1. ordered Mg0.75Zn0.25O (R3m), Ag incorporated on the Mg sublattice (AgMg) (site 2 of 6), 16.7% Ag-doped: PBEsol+SOC net magnetic moment of the simulation cell (spin only) 0.999 Bohr magnetons, largest local magnetic moment (spin contribution) 0.372 Bohr magnetons, largest single-atom μ_orb (magnitude) 0.030 Bohr magnetons
2. Hg3AsS4Br (P63mc), In incorporated on the Hg sublattice (InHg), sublattice concentration 1/12: SOGGA (remark: doubtful) net magnetic moment of the simulation cell (spin only) 0.109 Bohr magnetons, largest local magnetic moment (spin contribution) 0.030 Bohr magnetons
3. InAl4AsSb4 (R3m), neutral Sb vacancy (site 2 of 4), 70-atom cell: DFT (LDA) (remark: doubtful) net magnetic moment of the simulation cell (spin only) 0.256 Bohr magnetons, largest local magnetic moment (spin contribution) 0.052 Bohr magnetons
4. NaAgF6 (R-3), Mg incorporated on the Na sublattice (MgNa), sublattice concentration 1/4: DFT-PBEsol net magnetic moment of the simulation cell (spin only) 1 Bohr magnetons, largest local magnetic moment (spin contribution) 0.129 Bohr magnetons
5. ordered In0.2Ga0.6Al0.2N (Imm2), neutral Al vacancy (VAl), 50-atom supercell: DFT-PBEsol net magnetic moment of the simulation cell (spin only) 3 Bohr magnetons, largest local magnetic moment (spin contribution) 0.496 Bohr magnetons
6. PH4Br (P4/nmm), neutral Br vacancy, 48-atom cell: r2SCAN+D3(BJ) net magnetic moment of the simulation cell (spin only) 1 Bohr magnetons, largest local magnetic moment (spin contribution) 0.011 Bohr magnetons
7. ordered Mg0.375Cd0.25Zn0.375O (Pm), neutral Cd vacancy (VCd) (site 2 of 2), 32-atom supercell: AM05 net magnetic moment of the simulation cell (spin only) 2.001 Bohr magnetons, largest local magnetic moment (spin contribution) 0.475 Bohr magnetons
8. CsKMgPb (P21/m), Li incorporated on the Mg sublattice (LiMg), sublattice concentration 1/8: DFT-PBEsol (remark: doubtful: the moment doesn't fit the electron count, so bands are partly filled on this k-mesh) net magnetic moment of the simulation cell (spin only) 0.759 Bohr magnetons, largest local magnetic moment (spin contribution) 0.086 Bohr magnetons
9. Fe3Pt2Ni3 (Pmmm), neutral Ni vacancy (next to 4 Fe, 4 Ni and 4 Pt), 32-atom cell: BEEF-vdW (remark: doubtful) net magnetic moment of the simulation cell (spin only) 44.66 Bohr magnetons
10. ordered ZnS0.125Se0.875 (P3m1), neutral Zn vacancy (VZn) (site 3 of 8), 48-atom supercell: SOGGA11 (remark: doubtful: the moment doesn't fit the electron count, so bands are partly filled on this k-mesh) net magnetic moment of the simulation cell (spin only) 0.606 Bohr magnetons, largest local magnetic moment (spin contribution) 0.068 Bohr magnetons
11. Mn3WO6 (R-3), Ta incorporated on the W sublattice (TaW) (site 1 of 2), sublattice concentration 1/4: LDA+U (remark: not the ground state) net magnetic moment of the simulation cell (spin only) 59 Bohr magnetons, largest local magnetic moment (spin contribution) 4.433 Bohr magnetons
12. VWMoMn (F-43m), Sb incorporated on the vanadium sublattice (Sb_V), sublattice concentration 1/8: DFT-PBEsol (remark: doubtful: the moment doesn't fit the electron count, so bands are partly filled on this k-mesh) net magnetic moment of the simulation cell (spin only) 0.803 Bohr magnetons, largest local magnetic moment (spin contribution) 0.171 Bohr magnetons
13. In2Te5 (P1), C incorporated on the In sublattice (CIn) (site 2 of 2), sublattice concentration 1/8: r2SCAN+D3(BJ) (remark: doubtful) net magnetic moment of the simulation cell (spin only) 0.333 Bohr magnetons, largest local magnetic moment (spin contribution) 0.049 Bohr magnetons
14. TiSn3SSe7 (P3m1), P substituting for Se (site 4 of 7), 1 in 28: BEEF-vdW (remark: doubtful: the moment doesn't fit the electron count, so bands are partly filled on this k-mesh) net magnetic moment of the simulation cell (spin only) 0.854 Bohr magnetons, largest local magnetic moment (spin contribution) 0.126 Bohr magnetons
15. Y3MnAl3Ge2 (P-62m), neutral Y vacancy (VY), 27-atom supercell: SOGGA (remark: not the ground state; doubtful) net magnetic moment of the simulation cell (spin only) 6.808 Bohr magnetons
16. BiAt (C2/m), Te incorporated on the Bi sublattice (TeBi) (5-fold site), sublattice concentration 1/12: r2SCAN+D3(BJ) net magnetic moment of the simulation cell (spin only) 1 Bohr magnetons, largest local magnetic moment (spin contribution) 0.428 Bohr magnetons